| Crystal | Symmetry | Theory | Electrons per atom (filled shells, Sc 3d) | Band centre from the Fermi level (filled shells, Sc 3d) [eV] | Electrons per atom (filled shells, Os 5d) | Band centre from the Fermi level (filled shells, Os 5d) [eV] | Electrons per atom (filled shells, Ge 4s) | Band centre from the Fermi level (filled shells, Ge 4s) [eV] |
|---|---|---|---|---|---|---|---|---|
| ScOsGe2 | Pbam | r²SCAN | 1.9 | -2.47 | 7.2 | -3.00 | 1.4 | -9.30 |